Computed values

ωB97M-V//ωB97X-D3(BJ) gives the reaction GaH₃(OH₂)(g) + e⁻ → GaH₃(g) + H₂O⁺(g) + 2e⁻ (remark: not checked against measurements) a thermochemical threshold energy at 0 K of 12.93 eV. r²SCAN-D4//ωB97X-D3(BJ) predicts that the production of OH⁻ plus SiF by dissociative attachment of a free electron to vapor-phase SiF(OH) (remark: not checked against measurements) has a thermochemical threshold energy at 0 K of 3.75 eV. B2GP-PLYP-D3(BJ)//ωB97X-D3(BJ) gives the gas-phase dissociative ionization e⁻ + SiH2(PH3) → SiH(PH3) + H⁺ + 2 e⁻ (remark: not checked against measurements) a thermochemical threshold energy at 0 K of 16.70 eV. ωB97M-V//ωB97X-D3(BJ) gives the gas-phase ion-pair process e⁻ + Ru(OH)₄ → Ru(OH)₃⁺ + OH⁻ + e⁻ (remark: not checked against measurements) a thermochemical threshold energy at 0 K of 9.70 eV.